Calculated properties

formula, system, functional, remark, result
the gas-phase protolysis ZnCl2 + HI → ZnClI + HCl, -, ωB97M-V//ωB97X-D3(BJ), -, reaction enthalpy at 298 K -22.8 kJ/mol; Gibbs energy of reaction at 100 °C and 1 bar -24.0 kJ/mol; Gibbs energy of reaction at 200 °C and 1 bar -24.2 kJ/mol; Gibbs energy of reaction at 300 °C and 1 bar -24.4 kJ/mol; Gibbs energy of reaction at 400 °C and 1 bar -24.5 kJ/mol
gas-phase reaction cyclo[C(CCH)CHCHCHCHCH] → cyclo[C(CCH)CHCCHCHCH] + H, -, optB88-vdW//PBE0-D3(BJ), -, reaction enthalpy at 298 K 461.5 kJ/mol
gas-phase reaction Al(Me-amd)I2 → AlI2 + Me-amd, "Me-amd: N,N'-dimethylacetamidinate", r2SCAN+rVV10//PBE0-D3(BJ), not checked against measurements, reaction enthalpy at 298 K 472.8 kJ/mol
metathesis reaction SnCl4 + Si2H6 → SnHCl3 + SiH3SiH2Cl in the gas phase, -, PW6B95-D3(BJ)//ωB97X-D3(BJ), not checked against measurements, reaction enthalpy at 298 K -15.9 kJ/mol
gas-phase reaction Mo(acac)3 → Mo(acac)2(CH3) + CH3C(O)CHCO, acac: acetylacetonate, rev-vdW-DF2//PBE0-D3(BJ), not checked against measurements, reaction enthalpy at 298 K 299.9 kJ/mol
gas-phase reaction La(NEtMe)3 → La(NHMe)(NEtMe)2 + C2H4, -, ωB97M(2)//PBE0-D3(BJ), not checked against measurements, reaction enthalpy at 298 K 85.0 kJ/mol
the gas-phase reaction Rh(iPr-amd)(cod) + H2 → RhH(cod) + HiPr-amd, "cod: 1,5-cyclooctadiene, iPr-amd: N,N'-diisopropylacetamidinato", r2SCAN-D4//PBE0-D3(BJ), not checked against measurements, reaction enthalpy at 298 K 139.2 kJ/mol
gas-phase reaction Zr(NEt2)(OMe)3 → Zr(NHEt)(OMe)3 + C2H4, -, ωB97M-V//PBE0-D3(BJ), not checked against measurements, reaction enthalpy at 298 K 78.1 kJ/mol; Gibbs energy of reaction at 298 K and 1 bar 29 kJ/mol; Gibbs energy of reaction at 500 K and 1 bar -5 kJ/mol; Gibbs energy of reaction at 700 K and 1 bar -39 kJ/mol
gas-phase reaction Pt(MeCp)(CH3)3 → Pt(CH3)3 + MeCp, -, r2SCAN+rVV10//PBE0-D3(BJ), not checked against measurements, reaction enthalpy at 298 K 281.6 kJ/mol
the gas-phase reaction Hf(N(CH3)2)3Cp + Si(NH2)4 → Hf(NHSi(NH2)3)(N(CH3)2)3 + CpH, second reactant: a molecular model of an amino group; surface modeled: silicon nitride, PW6B95-D3(BJ)//ωB97X-D3(BJ), "not checked against measurements; the new group bends back onto the metal, which a surface may not allow", reaction enthalpy at 298 K 44.6 kJ/mol
gas-phase reaction WOCl3 → WCl3 + O, -, rev-vdW-DF2//PBE0-D3(BJ), not checked against measurements, reaction enthalpy at 298 K 735.7 kJ/mol
the gas-phase reaction NbF5 + H2O → NbF4(OH) + HF, -, CCSD(T)//PBE0-D3(BJ), not checked against measurements, reaction enthalpy at 298 K 20.7 kJ/mol
metathesis reaction RhCl(PF3)2 + Al(CH3)3 → Rh(CH3)(PF3)2 + Al(CH3)2Cl in the gas phase, -, PW6B95-D3(BJ)//ωB97X-D3(BJ), not checked against measurements, reaction enthalpy at 298 K -42.7 kJ/mol
the gas-phase reaction SnH3(NHtBu) → SnH2 + tBuNH2, -, PBE0-D3(BJ), not checked against measurements, reaction enthalpy at 298 K 69.3 kJ/mol; reaction entropy at 298 K and 1 bar 152 J/(mol K)
gas-phase reaction RhCp(C2H4)2 + H2 → RhH(C2H4)2 + CpH, -, ωB97M-V//PBE0-D3(BJ), not checked against measurements, reaction enthalpy at 298 K 166.3 kJ/mol; Gibbs energy of reaction at 298 K and 1 bar 148 kJ/mol; Gibbs energy of reaction at 500 K and 1 bar 135 kJ/mol; Gibbs energy of reaction at 700 K and 1 bar 124 kJ/mol
the gas-phase reaction CoCp(CO)2 → CoCp(CO) + CO, -, CCSD(T)//PBE0-D3(BJ), the same calculation in ωB97M-V missed its lab check; a large T1 diagnostic, reaction enthalpy at 298 K 177.2 kJ/mol
homogeneous gas-phase silylation step MoCl5 + SiH2Cl2 → Mo(SiHCl2)Cl4 + HCl, -, r2SCAN-D4//ωB97X-D3(BJ), not checked against measurements, reaction enthalpy at 298 K 49.7 kJ/mol
homogeneous gas-phase protolytic reaction between Pt(CH2CHCH2)2 and CH3OH producing Pt(CH2CHCH2)(CH3O) and CH3CHCH2, -, PW6B95-D3(BJ)//ωB97X-D3(BJ), the same calculation in ωB97M-V missed its lab check on transition metals' reaction enthalpies, reaction enthalpy at 298 K 65.5 kJ/mol
gas-phase reaction Si(CH3)3(N(C(CH3)(NCH(CH3)2))(CH(CH3)2)) → Si(CH3)3(NHCH(CH3)2) + CH3CH(CH3)NCCH2, -, PBE0-D3(BJ), not checked against measurements, reaction enthalpy at 298 K 127.3 kJ/mol; reaction entropy at 298 K and 1 bar 215 J/(mol K)
gas-phase reaction Al(C2H5)2(hfac) → Al(C2H5)2 + hfac, hfac: hexafluoroacetylacetonate, r2SCAN+rVV10//PBE0-D3(BJ), not checked against measurements, reaction enthalpy at 298 K 577.5 kJ/mol
the gas-phase reaction Ir(acac)(cod) → Ir(acac) + cod, "acac: acetylacetonate, cod: 1,5-cyclooctadiene", CCSD(T)//PBE0-D3(BJ), not checked against measurements, reaction enthalpy at 298 K 496.1 kJ/mol
the gas-phase reaction MoCp2Cl2 → MoCpCl2 + Cp, -, r2SCAN-D4//PBE0-D3(BJ), not checked against measurements, reaction enthalpy at 298 K 233.6 kJ/mol
gas-phase reaction PtF3 → PtF2 + F, -, CCSD(T)//PBE0-D3(BJ), not checked against measurements; spin-orbit coupling is treated only roughly, reaction enthalpy at 298 K 206.5 kJ/mol
gas-phase reaction CF3CHO → CF2CO + HF, -, ωB97M(2)//PBE0-D3(BJ), not checked against measurements, reaction enthalpy at 298 K 197.2 kJ/mol